Simulation summary

According to HSE06 + spin-orbit coupling, the interface of CdxZn1−xO (x = 0.125) with ZnO, coherently strained to (10−10)-oriented Cd0.125Zn0.875O (remark: this method failed a lab check: barrier for holes) has a ΔE_v (Cd0.125Zn0.875O relative to ZnO) of 0.0126 eV. At the a dielectric-dependent hybrid + spin-orbit coupling level, the interface of β-Al0.25In0.25Ga1.5O3 with β-Al0.5In0.25Ga1.25O3, coherently strained to (010)-oriented β-Al0.5In0.5GaO3 (remark: this method failed a lab check: barrier for holes) shows a ΔE_v (β-Al0.25In0.25Ga1.5O3 relative to β-Al0.5In0.25Ga1.25O3) of -0.0650 eV. According to a dielectric-dependent hybrid + spin-orbit coupling, the interface of β-(AlxGa1−x)2O3 (x = 0.625) with β-AlInxGa1−xO3 (x = 0.25), coherently strained to (010)-oriented β-Ga2O3 (remark: this method failed a lab check: barrier for holes) has a ΔE_v (β-Al1.25Ga0.75O3 relative to β-AlIn0.25Ga0.75O3) of 0.0208 eV. According to a dielectric-dependent hybrid + spin-orbit coupling, the interface of Ba0.5Pb0.5Hf0.5Ti0.5O3 with Ba0.5Sr0.5Zr0.75Sn0.25O3, coherently strained to (001)-oriented Ba0.5Pb0.5Hf0.5Ti0.5O3 has a ΔE_v (Ba0.5Pb0.5Hf0.5Ti0.5O3 relative to Ba0.5Sr0.5Zr0.75Sn0.25O3) of 1.06 eV, a calculated band gap E_g of Ba0.5Pb0.5Hf0.5Ti0.5O3 of 3.59 eV and a calculated band gap E_g of Ba0.5Sr0.5Zr0.75Sn0.25O3 of 6.13 eV. According to a dielectric-dependent hybrid + spin-orbit coupling, the interface of β-(InxGa1−x)2O3 (x = 0.25) with β-(InxGa1−x)2O3 (x = 0.125), coherently strained to (010)-oriented β-In0.5Ga1.5O3 (remark: this method failed a lab check: barrier for holes) has a ΔE_v (β-In0.5Ga1.5O3 relative to β-In0.25Ga1.75O3) of 0.0163 eV. At the HSE06 + spin-orbit coupling level, the interface of CdS1−xSex (x = 0.8125) with In0.6875Ga0.3125P0.5Sb0.5, coherently strained to (110)-oriented GaSb shows a ΔE_v (CdS0.1875Se0.8125 relative to In0.6875Ga0.3125P0.5Sb0.5) of -1.10 eV, a calculated band gap E_g of CdS0.1875Se0.8125 of 1.44 eV and a calculated band gap E_g of In0.6875Ga0.3125P0.5Sb0.5 of 0.565 eV. At the HSE06 + spin-orbit coupling level, the interface of AlxGa1−xN (x = 0.125) with GaN, coherently strained to (0001)-oriented AlN (remark: this method failed a lab check: barrier for holes) shows a ΔE_v (Al0.125Ga0.875N relative to GaN) of -0.117 eV. According to a dielectric-dependent hybrid + spin-orbit coupling, the interface of CaHfxGe1−xO3 (x = 0.5) with CaHfxGe1−xO3 (x = 0.25), coherently strained to (001)-oriented LSAT has a ΔE_v (CaHf0.5Ge0.5O3 relative to CaHf0.25Ge0.75O3) of -0.261 eV, a calculated band gap E_g of CaHf0.5Ge0.5O3 of 7.04 eV and a calculated band gap E_g of CaHf0.25Ge0.75O3 of 5.39 eV.